cubic gallium arsenide (GaAs) in F-43m, substitutional Zn on the Ga site at a perfect screw dislocation, Burgers vector 1/2⟨110⟩, line along ⟨110⟩, core structure: glide set, reconstructed with a double period, one defect per 16.0 Å of line
functional: r²SCAN
remark: this method missed its lab check in Si
defect–dislocation binding energy at EF = EV + 0.14 eV, positive for attraction: 0.48 eV
defect–dislocation binding energy at EF = EV + 0.79 eV, positive for attraction: 0.22 eV

β-Si3N4(0001) with 6.0 NH2 and 6.0 NH per nm², band of the symmetric C-H stretch of CH2 bonded to C and Si (mixed with the symmetric C-H stretch of CH3 bonded to O; one mode per cell) at the reacting site after the step N-H* + Si(nPr)(OMe)3 → N-Si(nPr)(OMe)2* + MeOH, 1.5 nm² cell
functional: r2SCAN+rVV10
remark: the product may have lower forms
mean internuclear distance r of the bonds taking part in the stretch: 1.100 Å
bond-parallel Cartesian force constant k∥ between the two bonded atoms: 28.4 eV/Å²
band composition (share of the assigned motion): 73 %

one Cr adatom at the A step of Al(111), the step with a square microfacet
functional: r2SCAN+rVV10
remark: this method missed its lab check on barriers
Ea for hopping on the upper terrace: 0.015 eV
activation energy for adatom hopping along the foot of the step: 0.383 eV
energy barrier for an adatom at the upper step edge to hop down to the lower terrace: 0.363 eV
Ehrlich–Schwöbel barrier via hopping (saddle-point energy at the step minus that on the terrace): 0.279 eV
activation energy for step descent via the exchange mechanism, starting at the upper edge: 0.085 eV
step-edge (Ehrlich–Schwoebel) barrier for interlayer exchange, descent saddle minus terrace saddle: 0.001 eV

amorphous phase of Zr2Al2O7, reaction Al-O + H2 → Al-H + H-O of one molecule with one Al-O bond, at one 1.83 Å bond picked as typical, with the attacked Al bonded to 5 O, and the leaving O to 2 Al and 1 Zr at angles of 105° and 152° to the bond, before the molecule comes
functional: r2SCAN+rVV10
remark: a learned potential made the glass
Bader effective charge of the Al being attacked: 2.51 e
AIM charge on the departing oxygen atom: -1.54 e

MoBr4* → MoBr3* + Br* on Mo(110) already carrying 7.1 × 10¹⁴ CH3/cm², 1.12 nm² cell
functional: RPBE//rev-vdW-DF2
remark: the clean surface's value is doubtful
transition-state destabilization relative to the clean surface, both energies referenced to the gas (positive = less stable): 5.83 eV

gas-phase dissociation Mo(vtms)(CO)5 → Mo(CO)5 + SiMe3(vinyl), vtms: vinyltrimethylsilane
functional: PBE0-D3(BJ)//ωB97X-D3(BJ)
remark: not checked against measurements
bond dissociation energy at 0 K: 1.25 eV

amorphous In-Ga-Zn oxide (In:Ga:Zn = 1:1:4), Zn atom (bonded to 4 O; 3.08 Å from the defect) at interstitial H (charge -1; as H on metal; nearest metals Zn at 1.6 Å, Zn at 1.7 Å, In at 2.9 Å, In at 2.9 Å and Zn at 3.0 Å)
functional: r²SCAN
remark: such values missed their lab check; a learned potential made the glass; usually not the lowest form at this charge
C_Q(⁶⁷Zn): -10.6 MHz
electric field gradient asymmetry parameter: 0.65

diamond (carbon), substitutional sulfur atom, net spin 0 μB at charge +2 and 1 μB at charge +1
functional: HSE06
remark: such values missed their lab check
reorganization energy in charge state +2, from the optimized geometry of charge state +1: 0.54 eV
Huang–Rhys factor S for relaxation in charge state +2 from the geometry of charge state +1: 7.3
effective phonon energy at charge +2, +2/+1 configuration coordinate: 73 meV
reorganization energy in charge state +1, from the optimized geometry of charge state +2: 0.42 eV
Huang–Rhys factor S for relaxation in charge state +1 from the geometry of charge state +2: 6.6
effective phonon energy at charge +1, +2/+1 configuration coordinate: 63 meV

clean monoclinic HfO2(-111) surface, Cl atom (in C2H6ClSi; bonded to Si, and to Hf of the surface) of reacted SiMe2Cl2 (split into C2H6ClSi (on Hf and O) and Cl (on Hf)), coverage 0.76 per nm²
functional: r2SCAN ΔSCF on r2SCAN+rVV10 geometries
remark: its lab check passed, but had no case like this; other products may be lower
Cl 2p3/2 binding energy (referenced to the vacuum level of the adsorbate-free surface, calibrated to one measured line): 205.26 eV

bare h-La2O3(0001), F atom (in F4S; bonded to S; F-S 1.58 Å) of reacted SF6 (split into F4S (on La) and 2 × F (on La)), coverage 0.83 per nm²
functional: r2SCAN ΔSCF on r2SCAN+rVV10 geometries
remark: its lab check passed, but had no case like this; other products may be lower; a little less sure, as it converged slowly
F 1s binding energy (referenced to the vacuum level of the adsorbate-free surface, calibrated to one measured line): 692.76 eV

cleavage of the Si–N bond of the silicon nitride cluster model Si(NH2)2(OH)-NHSiH3 by H3PO4 in aqueous solution, 2 further explicit waters, etchant at 1 mol/L, associative path
functional: PBE0-D3(BJ)/SMD//B3LYP-D4
remark: this method missed its lab check; the change with temperature is unreliable; probably overstates the barrier, as another protonated group would leave first; another path, with a much lower barrier, may be taken instead; ωB97M-V's Si-N barriers are far below those from measured etch rates
log10 k (Eyring, per bond, k in s⁻¹, 80 °C, 1 M etchant): 6.9
log10 k (Eyring, per bond, k in s⁻¹, 160 °C, 1 M etchant): 8.0

cation-codoped polar orthorhombic ZrO2 containing Y (6.25% of cation sites) and Nb (6.25% of cation sites), (001) film at +2% biaxial strain, one quasi-random Zr28Y2Nb2O64 cell, uniform polarization reversal with oxygen crossing the cation planes, through Pbcm
functional: r2SCAN+rVV10
remark: not checked against measurements
transition-state energy for polarization switching, relative to the initial polar state: 135.0 meV per formula unit
ΔE(reversed − initial), same dopant site occupancy: 0.6 meV per formula unit
spontaneous polarization Ps (half the switched charge along c): 71.0 μC/cm2

amorphous 2:1:2 indium-gallium-zinc oxide, Ga atom (bonded to 4 O; 3.34 Å from the defect) at an O vacancy holding one H (charge -1; as H on metal; the missing O was bonded to 3 In and 1 Ga; nearest metals Ga at 1.8 Å, In at 2.2 Å, In at 2.4 Å, In at 2.5 Å and Ga at 3.4 Å)
functional: HSE06 on r2SCAN geometries
remark: such values missed their lab check; a learned potential made the glass; it may ionize in a larger cell; metals trap two of the electrons, and in HSE06 such forms are almost never as stable as charge +1
⁷¹Ga quadrupole coupling constant (C_Q): -19.0 MHz

insertion SiCl4(g) + SiHCl(g) → SiHCl2SiCl3(g)
functional: PW6B95-D3(BJ)//ωB97X-D3(BJ)
enthalpy of reaction at 298 K: -192.2 kJ/mol

a-InGaZnO4 terminated by OH at an areal density of 6.9 nm⁻², band of the O-H stretch of weakly hydrogen-bonded OH bonded to Ga (one mode per cell) at the reacting site before the step O-GaMe2* + H2O → O-GaMe(OH)* + CH4 (earlier: GaMe3 binds at O-H and loses Me as CH4), 1.2 nm² cell
functional: rev-vdW-DF2
remark: such values missed their lab check in r2SCAN+rVV10; one small patch, and a learned potential made the glass
harmonic frequency: 3653 cm-1

the reaction Mo(C6H6)* → Mo(cyclo[CCHCHCHCHCH])* + H* on Si-terminated Mo3Si(110) precovered with 17.7 Si per nm², 1.35 nm² cell
functional: harmonic transition-state theory on RPBE//rev-vdW-DF2
remark: the barrier may be far too high, as the path may not begin at the reactant's lowest pose; the surface itself rearranges; the search may have missed a lower arrangement of the layer; the barrier may be too low, as DFT didn't follow the whole path
log10(kf/s⁻¹) at 200 °C: 0.7
log10(kf/s⁻¹) at 300 °C: 3.0
log10(kf/s⁻¹) at 400 °C: 4.7

product-side complex on the gas-phase ligand-exchange pathway from PtH(CH3)(CO)2 + BH3 to PtH2(CO)2 + BH2CH3, singlet
functional: ωB97X-D3(BJ)
ΔS(298 K, 1 bar) relative to separated reactants: -159.0 J/(mol K)
Pt–B bond length (additional bond between the reactants): 2.29 Å
Mayer bond order (MBO) of the additional Pt–B bond linking the reactants: 0.26
Pt–H bond length (additional bond between the reactants): 1.85 Å
Mayer bond order (MBO) of the additional Pt–H bond linking the reactants: 0.35
Hirshfeld partial charge summed over the first reactant's atoms: 0.26 e

SrZrO3 perovskite with combined Bi_Sr and K_Sr substitution (1 and 1 per 8 f.u.), lowest arrangement found, stress-free, space group P1
functional: PBEsol
remark: not checked against measurements; functionals give different space groups
calculated Eg: 3.6 eV

cubic cobalt disilicide (CoSi2) in Fm-3m, one excess P atom, having taken the site of one Co, which it pushed off
functional: PBEsol
remark: not checked against measurements; a host atom left its site as it relaxed; probably only metastable against splitting into two defects
relative formation energy of P (most stable site = 0) under extreme Co-rich conditions, at which a native defect forms at no energy cost: 1.23 eV
relative formation energy of P (most stable site = 0) under extreme Si-rich conditions, at which a native defect forms at no energy cost: 1.20 eV
ΔEf relative to the most stable P site (midpoint chemical potentials): 1.02 eV

tetragonal ordered In0.5Al0.5P in P-4m2, silicon on the indium site
functional: HSE06
shortest Si–P separation, defect charge +1: 2.30 Å
Si off-site displacement, q = +1: 0.03 Å
shortest Si–P separation, defect charge 0: 2.30 Å
Si off-site displacement, q = 0: 0.01 Å

zinc-blende GaP in F-43m, Rh on Ga's site, net spin 2 μB at charge 0 and 3 μB at charge -1, in a metastable form at charge 0
functional: DD-r2SCAN
mass-weighted atomic displacement between the relaxed 0 and -1 charge states: 1.82 amu^½ Å
largest atomic displacement between the 0 and -1 charge states: 0.11 Å

amorphous Ga-Zn oxide (Ga:Zn = 1:5), Zn atom (bonded to 4 O; 3.60 Å from the defect) at an O vacancy (charge 0; the missing O was bonded to 2 Ga and 1 Zn; nearest metals Ga at 1.3 Å, Ga at 1.5 Å, Zn at 2.6 Å, Zn at 3.1 Å and Zn at 3.1 Å)
functional: r²SCAN
remark: such values missed their lab check; a learned potential made the glass
C_Q(⁶⁷Zn): 21.5 MHz
electric field gradient asymmetry parameter: 0.55

Ga-Zn-O in the amorphous phase (Ga:Zn at. ratio 5:1), Ga atom (bonded to 4 O; 3.76 Å from the defect) at interstitial H (charge +1; as a hydroxyl; nearest metals Ga at 2.5 Å, Ga at 2.5 Å, Ga at 2.8 Å, Zn at 3.1 Å and Zn at 3.3 Å)
functional: LAK on r2SCAN geometries
remark: such values missed their lab check; a learned potential made the glass
⁷¹Ga quadrupole coupling constant (C_Q): 9.7 MHz

clean monoclinic ZrO2(-111) surface, O atom (bonded to 2 H, and to Zr of the surface; donating an H bond to O) of intact adsorbed H2O, coverage 0.75 per nm²
functional: PBEsol ΔSCF on r2SCAN+rVV10 geometries
remark: its lab check passed, but had no case like this; at best metastable, as a reacted form is lower
O 1s binding energy (referenced to the vacuum level of the adsorbate-free surface, calibrated to one measured line): 538.16 eV
XPS chemical shift of O 1s from the substrate component: 2.82 eV

bare Ge(111), with adatoms and rest atoms (2×2), etch step COF2(g) → COF (on 1 Ge) + F (on 1 Ge) (COF2 breaking its C-F bond), 1.66 nm² cell
functional: HSE06-D3(BJ)//r2SCAN+rVV10
remark: its k-points omit Γ, so the gap may be too wide
calculated Eg of the thin slab before reaction, surface states included: 0.86 eV
slab HOMO energy vs. vacuum before the reaction step: -4.87 eV
position of the slab's lowest empty level prior to reaction, with the vacuum level set to zero: -4.01 eV

amorphous 10:1:1 indium-gallium-zinc oxide, O atom (bonded to 4 In; 3.48 Å from the defect) at an O vacancy holding one H (charge +1; as H on metal; the missing O was bonded to 2 In and 1 Ga; nearest metals In at 1.8 Å, In at 2.2 Å, Ga at 2.8 Å, In at 3.2 Å and In at 3.6 Å)
functional: HSE06 on r2SCAN geometries
remark: such values missed their lab check; a learned potential made the glass; the sign means little, as η is near 1
electric quadrupole coupling constant C_Q of the O-17 nucleus: -0.91 MHz

(100) face of β-ZrF4, reaction Zr* + 4 F* + PEt3(g) → Zr vacancy + ZrF4(PEt3)(g) at a top Zr atom (originally bonded to 6 F), 1.54 nm² cell
functional: ωB97M-V//r2SCAN+rVV10
remark: not checked against measurements
overall energy of reaction per atom etched: 2.55 eV

anatase TiO2 with 1 Zn for Ti and 2 interstitial H in 16 formula units, lowest arrangement found, stress-free, space group P1, the ideal anatase cell's axes a ≤ b
functional: LDA
remark: not checked against measurements; includes local shifts around the defects
mean Ti polar displacement ⟨ua⟩: 0.013 Å
average polar displacement of Ti along b: 0.004 Å
average Ti polar off-centering along c: 0.002 Å
ionic contribution to the polarization based on formal charges: 1.5 μC/cm2

reaction Ta((CH3)3CN)(HN(CH3)2)(N(CH3)2)2N* → Ta((CH3)3CN)(N(CH3)2)2N* + HN(CH3)2* on N-terminated ε-TaN(10-11)
functional: harmonic transition-state theory on r2SCAN+rVV10//rev-vdW-DF2
remark: the same calculation in rev-vdW-DF2 missed its lab check on barriers
log10(kf/s⁻¹) at 200 °C: 9.6
log10(kf/s⁻¹) at 300 °C: 10.3
log10(kf/s⁻¹) at 400 °C: 10.8
log₁₀(k_−1/s⁻¹), reverse step, per site with θ = 1 for each reacting adsorbate, T = 300 °C: -6.2

O vacancy with added NH near the interface of amorphous HfO2 on amorphous In2O3, 1.0 Å into the amorphous HfO2 from interface 1
functional: TASK
remark: one site in one model; shallow levels aren't counted; the passivant doesn't stay bonded at the defect; the defect moves or rebonds away from this site; a nearby site is lower; a lower state of another sort isn't counted; includes a wider rearrangement of the stack; a more oxidized form may be more stable; its depth differs with its charge
lowest-formation-energy charge state with the Fermi level at the valence band edge of amorphous In2O3: 6 e

isolated B atom on free-standing 1L h-BN with a hexagonal six-atom pore whose 6 rim atoms are each bonded to one H
functional: rev-vdW-DF2 on r2SCAN+rVV10 geometries
remark: r2SCAN+rVV10 missed the one such barrier measured; bonds of the sheet break open; changing places with one of the sheet's atoms may be far easier; partly strain, at r2SCAN+rVV10's lattice constant
E(TS) − E(sheet) − E(free atom) for passage through the sheet: -0.21 eV
TS energy for passing through the layer relative to the pristine-layer adatom: 0.45 eV

amorphous Ga2O3, O atom (neighbours Ga at 1.83 Å (which has 4 O), Ga at 1.92 Å (4 O), Ga at 1.98 Å (5 O); 1.82 Å from the defect) at an O vacancy (charge +2; the missing O was bonded to 3 Ga; nearest metals Ga at 2.0 Å, Ga at 2.2 Å, Ga at 2.6 Å, Ga at 3.1 Å and Ga at 3.4 Å)
functional: LAK with a full core hole on r2SCAN geometries
remark: such values missed their lab check; a learned potential made the glass
E_onset(with defect) − E_onset(without defect) for the same atom's O K-edge absorption: 0.15 eV
centre-of-gravity shift of the O K-edge absorption spectrum with respect to the same atom in the defect-free cell: -0.19 eV